Compound & Space group & Theory & Result & observed \\
\hline
Ca7AgAl17Se32 & P1 & r2SCAN & net spin moment 0.00 Bohr magnetons per atom & - \\
Ti3Si2 & P63/mmc & r2SCAN & atomic volume 15.2 Å3/atom & - \\
B$_{2}$SO$_{6}$ & Ibam & diffusion Monte Carlo on cohesion (with LDA's fixed nodes, against r2SCAN+rVV10) & diffusion Monte Carlo correction to the cohesive energy -0.14 eV per atom & - \\
Ir$_{3}$Y$_{4}$ & I$\bar{4}$3d & r2SCAN & ΔH$_{f}$ -0.78 eV per atom & - \\
W$_{3}$SeS$_{5}$ & Cmc2$_{1}$ & HSE06+D3 & net spin moment 0.00 Bohr magnetons per atom & - \\
Cs$_{4}$GeSiAs$_{4}$ & I222 & the study of doping limits (r2SCAN, against HSE06's band edges) & n-type doping limit below the conduction band minimum -0.16 eV & - \\
ScFe$_{4}$Mn$_{4}$Y$_{3}$O$_{16}$ & P1 & r2SCAN & compression modulus 146 GPa & - \\
ScHgO$_{2}$ & P2/m & HSE06 & atomic volume 17.8 Å3/atom & - \\
EuHg$_6$P$_{16}$Se & P1, No. 1 & r2SCAN+rVV10 & atomic volume 21.8 Å3/atom & - \\
In$_{2}$C$_{3}$N$_{6}$ & R$\bar{3}$c & r2SCAN & atomic volume 14.1 Å3/atom & - \\
Li2HgAl2S5 & Cm & r2SCAN & compression modulus 48 GPa & - \\
GaFeMn$_{4}$BaAs$_{2}$ & P4/mmm & r2SCAN & calculated energy gap 0.00 eV & - \\
YCsSe$_{2}$ & P6$_{3}$/mmc & HSE06 & calculated E$_{g}$^dir 3.52 eV; calculated energy gap including spin-orbit interaction 2.59 eV & - \\
CdAgYF$_{6}$ & P$\bar{6}$ & r2SCAN & crystallographic density D$_{x}$ 6.25 g cm⁻³; energy relative to competing phases 6 meV/atom; cohesion energy 4.54 eV per atom & - \\
aluminum phosphide & P4$_{2}$/mnm & HSE06 & calculated energy gap 2.52 eV & AlP (zincblende, F-43m): band gap 2.41 eV (298 K, indirect) \\
Cs2Ca2BiSb & P21/m & HSE06 & calculated E$_{g}$^dir 2.07 eV; calculated energy gap including spin-orbit interaction 1.71 eV & - \\